Computed values

With PBEsol at r²SCAN's lattice, we obtain for zirconium substituting for yttrium neighboring aluminum substituting for yttrium (Zr_Y–Al_Y) in cubic O3Y2 (charge +1, C1 symmetry) (remark: the structure may be metastable in r2SCAN) an average distance between the defect Al atom and 3 neighboring O atoms of 1.846 Å.